DFT results

compound  space group  method  formation energy [eV per atom]
(C3H9S)2(B12H12)  R-3  r2SCAN+rVV10  -0.17